According to DFT-PBEsol, ordered Zn<sub>0.5</sub>Cd<sub>0.5</sub>Te in Pmn2<sub>1</sub> (remark: doubtful) has a total (electronic + ionic) dielectric constant of 12.3.

According to DFT-r2SCAN, chalcopyrite ZnSiAs<sub>2</sub> (pressure: 0.5 GPa) has a total (electronic + ionic) dielectric constant of 12.5.

At the DFT-PBEsol level, ordered ZnSi<sub>0.25</sub>Ge<sub>0.75</sub>N<sub>2</sub> in P1 shows a total (electronic + ionic) dielectric constant of 10.4.

According to DFT-r2SCAN, InTlBr<sub>2</sub>Cl in P1 has a total (electronic + ionic) dielectric constant of 15.7.

At the DFT-PBEsol level, VRbOBr<sub>3</sub>Cl in P1 (remark: doubtful) shows a total (electronic + ionic) dielectric constant of 8.2.

At the DFT-PBEsol level, ordered Mg<sub>0.25</sub>Zn<sub>0.75</sub>S<sub>0.5</sub>Te<sub>0.5</sub> in C2 shows a total (electronic + ionic) dielectric constant of 10.0.

At the DFT-r2SCAN level, SrBiAsO6 in P312 shows a total (electronic + ionic) dielectric constant of 11.0.

At the DFT-PBEsol level, ordered Ba<sub>0.5</sub>Sr<sub>0.5</sub>CaOTe in P3m1 shows a total (electronic + ionic) dielectric constant of 12.1.

At the r2SCAN+D4 level, CuPS<sub>3</sub> in P4<sub>2</sub>/mnm (pressure: 2 GPa) shows a total (electronic + ionic) dielectric constant of 8.7.

At the DFT-PBEsol level, Al<sub>2</sub>CuKSe<sub>4</sub> in I-4 (remark: doubtful) shows a total (electronic + ionic) dielectric constant of 10.3.

According to DFT-PBEsol, MgPbSSe in C2/m has a total (electronic + ionic) dielectric constant of 23.0.

At the DFT-PBEsol level, Ba3OS2 in P-3m1 shows a total (electronic + ionic) dielectric constant of 37.9.

At the DFT-r2SCAN level, NaLaSe2 in R-3m shows a total (electronic + ionic) dielectric constant of 13.9.

At the DFT-PBEsol level, wurtzite BP (uniaxial strain ε = -3.6% along [0001]) shows a total (electronic + ionic) dielectric constant of 9.5. Measurements on unstrained BP (phase not stated) find a static permittivity of 11 (zero frequency).

According to DFT-PBEsol, KTlI2 in R3m has a total (electronic + ionic) dielectric constant of 9.8.

According to r2SCAN+D3(BJ)-ATM, wurtzite CdS in P63mc (-2% uniaxial strain along [0001]) has a total (electronic + ionic) dielectric constant of 8.7. Measurements on unstrained CdS (P63mc) find a static permittivity of 9.5 (single crystal, surface-wave substrate).

According to DFT-r2SCAN, ordered SrTa<sub>0.5</sub>Nb<sub>0.5</sub>F<sub>7</sub> in Pm (biaxially strained by +0.75% in the (001) plane) has a total (electronic + ionic) dielectric constant of 8.7.

At the DFT-PBEsol level, fergusonite NbLaO<sub>4</sub> in C2/c (biaxially strained by +1% in the (010) plane) shows a total (electronic + ionic) dielectric constant of 24.7. Experimentally, unstrained NbLaO4 (C2/c) has a static permittivity of 19.3 (ceramic, at microwave frequency).

At the DFT-PBEsol level, Ag<sub>2</sub>PAsO<sub>6</sub> in P-1 (remark: doubtful) shows a total (electronic + ionic) dielectric constant of 16.8.

At the DFT-PBEsol level, Li<sub>6</sub>S<sub>2</sub>Se in I4/mmm shows a total (electronic + ionic) dielectric constant of 7.7.

According to DFT-r2SCAN, ordered Mg<sub>0.5</sub>Cd<sub>0.5</sub>S<sub>0.5</sub>Se<sub>0.5</sub> in P3m1 (pressure: 1 GPa) has a total (electronic + ionic) dielectric constant of 7.7.

According to DFT-r2SCAN, MgAl2O4 in Cmcm has a total (electronic + ionic) dielectric constant of 14.1. In the lab, MgAl2O4 (spinel, Fd-3m) shows a static permittivity of 8.18.

At the DFT-r2SCAN level, Al<sub>2</sub>Se<sub>3</sub> in Cc (biaxially strained by +1% in the (001) plane) shows a total (electronic + ionic) dielectric constant of 8.4.

At the r2SCAN+D3(BJ)-ATM level, BaMgCu2V2O8 in P-3 shows a total (electronic + ionic) dielectric constant of 11.5.